## a-Al<sub>50</sub>N<sub>50</sub>, Au<sub>Al</sub> center, mean across sites
HSE06 results
remark: this method failed its lab check in oxides; a learned potential made the glass
trap level E<sub>t</sub> − E<sub>v</sub> (0/+): 0.51 eV
trap depth E<sub>c</sub> − E<sub>t</sub> (0/+): 3.00 eV
trap level E<sub>t</sub> − E<sub>v</sub> (-/0): 1.35 eV
trap depth E<sub>c</sub> − E<sub>t</sub> (-/0): 2.17 eV
trap level E<sub>t</sub> − E<sub>v</sub> (2-/-): 1.68 eV
trap depth E<sub>c</sub> − E<sub>t</sub> (2-/-): 1.84 eV